Crystal; System; Method; Remark; Initial-state O 1s binding-energy shift (relative to its element's mean in the defect-free film) [eV]; Initial-state O 1s binding-energy shift (relative to the same atom without the defect) [eV]
low-density a-InGaZnO4 (ρ = 5.24 g/cm³); "O atom (bonded to 1 In, 1 Ga and 1 Zn; 2.57 Å from the defect) at interstitial H (charge -1; as a hydroxyl; nearest metals Zn at 2.5 Å, Ga at 2.5 Å, In at 2.6 Å, In at 2.7 Å and Zn at 3.0 Å)"; r2SCAN; "not checked against measurements; a learned potential made the glass; metals trap two of the electrons, and in HSE06 such forms are almost never as stable as charge +1; includes a lasting rearrangement of the glass; without the cell's charged background, about 0.2 eV higher per unit of positive charge; with the core hole its sign may differ"; 0.10; 0.61